Calculated properties

At the PET-MAD-S 1.6 (machine-learned potential) level, ZrGe2N4 (space group I-42d, no. 122) (remark: doubtful: the cell and its end members may not have kept one structure) shows an energy of mixing from Zr3N4 and Ge3N4 in the I-43d structure of 65.81 meV/atom.